Simulation summary

## O6Ti2V (P42/mnm, no. 136)
r2SCAN+U results
formation energy: -3.00 eV/atom

## Sr3Si0.625Ge0.375O (Pnma, no. 62), random alloy
r2SCAN+rVV10 results
formation energy: -1.57 eV/atom